Calculations on delafossite AgInO2 [#166] (-0.8% (11-20) biaxial strain) with PBEsol+D3(BJ) yield a total energy per atom referenced to zero strain of 1.492 meV per atom and an average in-plane stress (tensile positive) of -2.069 GPa.

Calculations on double perovskite Sr2AlNbO6 (uniaxial strain ∥ [111]: +4.5%, transverse dimensions constant) with r2SCAN yield a total energy per atom referenced to zero strain of 24.54 meV per atom and a σ (uniaxial, tension positive) of 14.22 GPa.

Calculations on cotunnite HfO2 (-2.4% (001) biaxial strain) with PET-MAD-S 1.6 (machine-learned potential) yield a total energy per atom referenced to zero strain of 16.99 meV per atom and an average in-plane stress (tensile positive) of -11.80 GPa.

Calculations on In5AlAs2Sb4 [#156] (+2% biaxial strain in (0001), no Poisson relaxation) with r2SCAN+SOC yield a total energy per atom referenced to zero strain of 8.744 meV per atom and an average in-plane stress (tensile positive) of 2.100 GPa.

With r2SCAN, we obtain for wurtzite ZnS (+2.25% [0001]/[11-20] shear strain) a total energy per atom referenced to zero strain of 0.887 meV per atom and a shear stress of 0.655 GPa.

With PBEsol, we obtain for In2Ga2AsSb3 [#25] (+2% (100) biaxial strain) a total energy per atom referenced to zero strain of 6.678 meV per atom and an average in-plane stress (tensile positive) of 1.842 GPa.

With PET-OMAD-S (machine-learned potential), we obtain for Cr4Ru [#87] (+1% (001) biaxial strain) a total energy per atom referenced to zero strain of 3.207 meV per atom and an average in-plane stress (tensile positive) of 4.380 GPa.

Calculations on AlBAs2 [P-4m2] (+1.6% uniaxial strain along [001], other dimensions held) with PBEsol yield a total energy per atom referenced to zero strain of 2.623 meV per atom and a σ (uniaxial, tension positive) of 2.952 GPa.

Calculations on TaIrSi [#216] (-4.5% [111] uniaxial strain) with BEEF-vdW yield a total energy per atom referenced to zero strain of 31.75 meV per atom and a σ (uniaxial, tension positive) of -12.85 GPa.

Calculations on GaAlAsSb [#25] (-1% (001) biaxial strain) with r2SCAN yield a total energy per atom referenced to zero strain of 1.656 meV per atom and an average in-plane stress (tensile positive) of -1.061 GPa.

Calculations on cristobalite-type AlPO4 [I-4] (-1% biaxial strain in the (001) plane) with r2SCAN+rVV10 yield a total energy per atom referenced to zero strain of 0.624 meV per atom and an average in-plane stress (tensile positive) of -0.311 GPa.

With PET-OMAD-S (machine-learned potential), we obtain for Cd5SSeTe3 [#160] (+0.8% [0001] uniaxial strain) a total energy per atom referenced to zero strain of 0.346 meV per atom and a σ (uniaxial, tension positive) of 0.450 GPa.

Calculations on Pb3SnS4 [#38] (-0.8% (001) biaxial strain) with optB86b-vdW yield a total energy per atom referenced to zero strain of 1.466 meV per atom and an average in-plane stress (tensile positive) of -1.136 GPa.

Calculations on Mg2AgZn2Hg [#12] (+1.5% (001) biaxial strain) with BEEF-vdW (remark: doubtful) yield a total energy per atom referenced to zero strain of 3.093 meV per atom.

Calculations on beta-Be3N2 (-1.2% (0001) biaxial strain) with PBEsol yield a total energy per atom referenced to zero strain of 3.679 meV per atom and an average in-plane stress (tensile positive) of -7.440 GPa.

With r2SCAN, we obtain for β-cristobalite SiO2 [#122] (-1% [110] uniaxial strain) a total energy per atom referenced to zero strain of 0.451 meV per atom and a σ (uniaxial, tension positive) of -0.500 GPa.